Computed values

compound & space group & case & measured & theory & remark & result \\
\hline
SnS2 & Fd-3m & - & - & DFT-PBE & - & lowest optical phonon at the zone centre (negative if imaginary) 59.79 cm⁻¹ \\
ferroelectric NaNO2 & - & uniaxial strain ε = +0.8% along [010] & - & CHGNet 0.3.0 (machine-learned potential) & doubtful: it relaxed to a cell whose proportions differ from the given one's by over 8% & lowest optical phonon at the zone centre (negative if imaginary) 15.93 cm⁻¹ \\
TaNbSe8 & P422 & - & - & PET-MAD-S 1.6 (machine-learned potential) & - & lowest optical phonon at the zone centre (negative if imaginary) 75.02 cm⁻¹ \\
CuPt-ordered InGaP2 & - & -3.6% (10-10) biaxial strain & - & DFT-PBE & - & lowest optical phonon at the zone centre (negative if imaginary) 55.13 cm⁻¹ \\
Ga6AlN2As5 & Cm & - & - & PET-OMAD-S (machine-learned potential) & - & lowest optical phonon at the zone centre (negative if imaginary) 55.54 cm⁻¹ \\
Mg4Se3Te & P3m1 & - & - & DFT-PBEsol & - & lowest optical phonon at the zone centre (negative if imaginary) 32.72 cm⁻¹; mean electronic relative permittivity 5.013; long-wavelength refractive index (mean over directions) 2.239 \\
MgZnO2 & R-3m & - & - & DFT (r2SCAN) & - & lowest optical phonon at the zone centre (negative if imaginary) 167.2 cm⁻¹; mean electronic relative permittivity 3.708 \\
tetragonal perovskite BaTiO3 & - & - & electronic permittivity = 5.8 (square of refractive index), refractive index = 2.4 (average), size of the birefringence = 0.073 (tetragonal, single crystal, 293 K, average of four crystals, optically negative) & revPBE+U & - & lowest optical phonon at the zone centre (negative if imaginary) -52.49 cm⁻¹; mean electronic relative permittivity 5.381; long-wavelength refractive index (mean over directions) 2.320; birefringence (extraordinary less ordinary index) -0.137 \\
MgHgZn2S4 & P3m1 & - & - & DFT-PBE & - & lowest optical phonon at the zone centre (negative if imaginary) 29.83 cm⁻¹ \\
Cd3Al2SnO8 & Cm & - & - & MACE-MPA-0 (machine-learned potential) & - & lowest optical phonon at the zone centre (negative if imaginary) 64.76 cm⁻¹ \\
Mn2Fe3Co3 & Pmm2 & - & - & MACE-MPA-0 (machine-learned potential) & - & lowest optical phonon at the zone centre (negative if imaginary) 74.20 cm⁻¹ \\
HfZr4N5 & I4/m & - & - & MACE-MPA-0 (machine-learned potential) & - & lowest optical phonon at the zone centre (negative if imaginary) 106.8 cm⁻¹ \\
ZrHf2TiSe8 & C222 & - & - & MACE-MPA-0 (machine-learned potential) & - & lowest optical phonon at the zone centre (negative if imaginary) -83.57 cm⁻¹ \\
Li3Au & Fm-3m & - & - & DFT (LDA) & - & lowest optical phonon at the zone centre (negative if imaginary) 188.2 cm⁻¹ \\
SnGe2O6 & C222 & - & - & SevenNet-0 (machine-learned potential) & - & lowest optical phonon at the zone centre (negative if imaginary) -116.4 cm⁻¹ \\
NbSiC2 & P-4m2 & - & - & SevenNet-l3i5 (machine-learned potential) & - & lowest optical phonon at the zone centre (negative if imaginary) 206.3 cm⁻¹ \\